First-principles data

[r2SCAN with HSE06 band edges] Ca5(BO3)3F (space group Cm), N on O's site, site 4b at 0.43 0.23 0.24, in the growth that favours it most: defect formation enthalpy with the Fermi energy at midgap = 1.82 eV
[HSE] SiO2 (space group P6222), (11-20) surface, ending in half a plane of Si over 2 O, from the bulk band edges: ionization potential = 9.15 eV; vs observed: SiO2 (amorphous): ionisation energy = 9.4 eV
[DD-RSH-CAM] chalcopyrite CuBS2, Cr replacing Cu (Cr_Cu): ε(1+/0) − Ev = 1.60 eV, Ec − ε(1+/0) = 1.52 eV
[r2SCAN with HSE06 band edges] defect chalcopyrite zinc aluminum selenide, In replacing Zn (In_Zn): number of singly occupied orbitals in the +1 charge state = 0.00, number of singly occupied orbitals in the 0 charge state = 1, number of singly occupied orbitals in the -1 charge state = 0.00
[r2SCAN with HSE06 band edges] trigonal Cu2Mg2Sr3As4 (space group P-3m1, no. 164), Sr-on-Mg antisite (Sr_Mg), in the growth environment that most promotes this defect: formation energy in the 0 charge state with the Fermi level at the valence band maximum = 1.39 eV
[HSE] triclinic Bi2S6O21 (space group P-1, no. 2), Sn replacing Bi (Sn_Bi), Wyckoff position 2i (0.09, 0.09, 0.27): ε(1+/1-) − Ev = 2.32 eV, Ec − ε(1+/1-) = 3.70 eV
[HSE] AgGaSeS (space group Cc), (110) surface, ending in S over Ga, from the bulk band edges: ionization potential = 6.45 eV
[r2SCAN with HSE06 band edges] tetragonal Cu2SrO4 (space group I41/a, no. 88), F replacing O (F_O), Δμ from equilibrium with the host's decomposition products: defect formation enthalpy with the Fermi energy at midgap = 0.78 eV
[HSE] orthorhombic ZrRhNaO4 (space group Imma, no. 74), Rh vacancy (V_Rh): ε(2-/3-) − Ev = 1.27 eV, Ec − ε(2-/3-) = 1.81 eV
[r²SCAN] Mo0.5Mn0.5B (space group Cmcm), random alloy: ΔHf = -0.45 eV atom⁻¹
[r²SCAN] (001)-oriented orthorhombic PtBa2O3 surface (space group Immm, no. 71), terminated by O over Ba: surface formation energy = 0.51 J/m2
[r²SCAN] (001)-oriented tetragonal tetrapalladium sulfide surface (space group P-421c, no. 114), terminated by S over 2 Pd and, on the other side, terminated by 2 Pd over 2 Pd: surface energy γ̄ (mean of top and bottom surfaces) = 1.28 J/m2, half the trace of the mean surface stress tensor (tensile positive) = 1.1 N/m